Calculated properties

Task: estimate the PET-OMat-S (machine-learned potential) result for Pd$_4$Zr$_2$HfGe$_2$Si$_2$ (Immm).
Answer: G$_{VRH}$ 71.20 GPa, E$_{Hill}$ 185.2 GPa, Poisson's ratio from the Hill-averaged bulk and shear moduli 0.300, polycrystalline P-wave velocity 5.291 km/s, isotropic aggregate V$_S$ 2.826 km/s and Debye temperature Θ$_D$ from the average sound velocity 367.5 K

Task: estimate the LDA result for α-SeO$_2$.
Answer: calculated minimum direct band gap 3.664 eV

Q: What does PBEsol give for the lutetium copper aluminum germanide LuCuAl$_4$Ge$_2$ (R$\bar{3}$m)?
A: The single-crystal elastic constant C33 is 160.3 GPa, the single-crystal elastic constant C44 is 61.71 GPa, the Poisson's ratio from the Hill-averaged bulk and shear moduli is 0.241, the polycrystalline P-wave velocity is 5.382 km/s, the isotropic aggregate V$_S$ is 3.146 km/s and the Debye temperature Θ$_D$ from the average sound velocity is 395.5 K.

Q: What does vdW-DF2 give for Rh2MnIn (P4/mmm)?
A: The electronic DOS in a window of about ±0.2 eV centered on the Fermi energy is 0.684 states/eV per atom, the average Fermi velocity is 2.466 10⁵ m/s, the spin polarization around the Fermi energy is 56.28 % and the largest atomic spin magnetic moment is 3.666 μB.

Task: estimate the r2SCAN result for the barium aluminum oxide Ba$_2$Al$_2$O$_5$ (P4/mmm).
Answer: calculated band gap E$_g$ 1.52 eV

Q: What does HSE06 give for the cadmium zinc lead oxide CdZnPbO$_4$ (P2/m)?
A: The absorption edge at α = 10 μm⁻¹ is 2.836 eV, the R(589 nm) is 17.61 %, the optical constant n at 589 nm is 2.443, the optical constant k at λ = 589 nm is 0.081, the optical constant n at 193 nm is 2.158 and the optical constant k at λ = 193 nm is 0.735.

Task: estimate the TPSS result for the cobalt tantalum silicide Co$_2$TaSi$_2$ (I4/mmm) (+2.4% (100) biaxial strain).
Answer: electronic DOS in a window of about ±0.2 eV centered on the Fermi energy 0.472 states/eV per atom

Task: estimate the HSE06 result for Hg7Cu (Fmmm).
Answer: formation enthalpy 0.09 eV per atom

Task: estimate the optPBE-vdW result for intermetallic TiMoAl$_6$ (Cmme) (external pressure of 8 GPa).
Answer: volume per atom 14.6 Å^3/atom

Task: estimate the PET-OMAD-S (machine-learned potential) result for PbZnSeTe (Cc).
Answer: bulk modulus B 33 GPa

Q: What does SCAN+rVV10 give for C8H7Cl4N2O2 (P21/m)?
A: The electronic DOS in a window of about ±0.4 eV centered on the Fermi energy is 0.051 states/eV per atom.

Q: What does PET-OMat-S (machine-learned potential) give for AsS$_2$ (C2/m) (remark: doubtful: it includes the strain energy of another functional's geometry)?
A: The formation enthalpy is -0.02 eV per atom.

Task: estimate the PBEsol result for LiFeC2O6 (R-3) (remark: not the ground state).
Answer: G$_{VRH}$ 43.48 GPa, E$_{Hill}$ 108.8 GPa, single-crystal elastic constant C11 192.2 GPa, single-crystal elastic constant C12 47.71 GPa, single-crystal elastic constant C13 28.04 GPa and single-crystal elastic constant C33 100.5 GPa

Task: estimate the SevenNet-0 (machine-learned potential) result for intermetallic Hf$_2$Pd$_3$Ag (P4mm).
Answer: volume per atom 17.6 Å^3/atom

Q: What does OFR2 give for ordered In$_{0.5}$Ga$_{0.5}$As (P3m1) (+0.8% (10$\bar{1}$0) biaxial strain)?
A: The strain-induced change in total energy is 0.758 meV/atom and the mean in-plane stress σ$_∥$ (positive = tensile) is 0.947 GPa.

Task: estimate the r2SCAN result for ordered LaTa$_{0.5}$Nb$_{0.5}$O$_4$ (Pnc2) (external pressure of 12 GPa).
Answer: volume per atom 13.5 Å^3/atom

Task: estimate the PBEsol result for the lead cadmium tin telluride Pb$_2$CdSnTe$_4$ (Cccm) (uniaxial strain ∥ [100]: +1.6%).
Answer: volume per atom 31.3 Å^3/atom

Task: estimate the LAK result for intermetallic Mo$_3$Cr$_2$ (P4/mmm) (uniaxial strain ∥ [001]: -1.2%).
Answer: electronic DOS in a window of about ±0.2 eV centered on the Fermi energy 0.499 states/eV per atom

Task: estimate the PET-OMat-S+D3(BJ) (machine-learned potential) result for the calcium manganese fluoride CaMnF$_6$ (R$\bar{3}$).
Answer: G$_{VRH}$ 17.23 GPa, E$_{Hill}$ 39.72 GPa, single-crystal elastic constant C11 36.90 GPa, single-crystal elastic constant C12 -2.81 GPa, single-crystal elastic constant C13 16.77 GPa and single-crystal elastic constant C33 54.44 GPa

Task: estimate the MGGAC result for intermetallic Sc$_2$CoPb (P4/mmm) (remark: doubtful).
Answer: electronic DOS in a window of about ±0.2 eV centered on the Fermi energy 0.514 states/eV per atom and largest atomic spin magnetic moment 1.351 μB

Task: estimate the HSE06 result for ordered Ga$_{1.5}$Al$_{1.5}$P$_2$N (P3m1) (-2.4% (11$\bar{2}$0) biaxial strain).
Answer: calculated minimum direct band gap 0.629 eV, strain-induced change in total energy 14.71 meV/atom and mean in-plane stress σ$_∥$ (positive = tensile) -5.938 GPa

Q: What does PBEsol+DMFT give for CaMgNiGa2 (P4/mmm)?
A: The largest lasting magnetic moment of any d shell in the paramagnetic regime is 0.034 μB, the highest instantaneous on-site magnetic moment of the d electrons is 0.893 μB and the quasiparticle mass enhancement is 1.043.

Task: estimate the r2SCAN result for the iron gallium silicide Fe$_5$Ga$_2$Si (I4/mmm).
Answer: net magnetization 1.22 Bohr magnetons per atom

Q: What does rVV10 give for C6Cl2N4S2 (P21/c) (at 6 GPa)?
A: The m$_e$* is 1.21 m₀.